Simulation summary

ZrOSe [No. 198] by DD-r2SCANH with spin-orbit coupling → theoretical Eg 2.95 eV
PbMg8Si7F48 [No. 148] by HSE06 → theoretical Eg 6.34 eV
Zr4N2H [No. 12] by r2SCAN → theoretical Eg 0.00 eV
Cd6GeTe8 [No. 216] by HSE06 (remark: without spin-orbit coupling) → theoretical Eg 0.18 eV
BaCaZnGa2GeO8 [No. 7] by HSE06 → theoretical Eg 4.73 eV
Mg6SbAsN2 [Fm-3m] by HSE06 → theoretical Eg 1.87 eV
CaPb2S3 [No. 12] by HSE06 with spin-orbit coupling → theoretical Eg 1.58 eV
Lu2UHfO8 [I-4m2] by HSE06 → theoretical Eg 3.12 eV